DFT results

| Compound | Symmetry | Method | Result |
|---|---|---|---|
| Ag2Ga2SSe3 | C2 | PET-OMAD-S (machine-learned potential) | highest zone-centre vibration of the computed cell 326.3 cm⁻¹ |
| tetragonal cobalt gallium selenide CoGa2Se4 | I-42m | DFT (PBEsol) | highest zone-centre vibration of the computed cell 274.1 cm⁻¹; largest spin moment on one atom 2.026 μB |
| orthorhombic calcium palladium oxide Ca2PdO4 | Cmmm | DFT (LDA) | highest zone-centre vibration of the computed cell 549.2 cm⁻¹ |
| orthorhombic silicon mononitride (SiN) | Pnnm | DFT (PBEsol) | highest zone-centre vibration of the computed cell 984.0 cm⁻¹ |
| monoclinic radium strontium calcium bromide Ra2SrCaBr8 | C2/m | DFT (r2SCAN) | highest zone-centre vibration of the computed cell 154.5 cm⁻¹; energy of mixing from RaSrBr4 and RaCaBr4 in the R-3m structure 1.414 meV/atom |
| orthorhombic InGa3Sb3As | Pmm2 | DFT (PBEsol) | highest zone-centre vibration of the computed cell 235.7 cm⁻¹; energy of mixing from InGa3As4 and InGa3Sb4 in the Pmm2 structure 22.35 meV/atom |
| cubic BaSrLuBiO6 | F-43m | DFT (r2SCAN) | highest zone-centre vibration of the computed cell 733.5 cm⁻¹ |
| Al2HfO5 | Cmcm | DFT (r2SCAN) | highest zone-centre vibration of the computed cell 865.2 cm⁻¹ |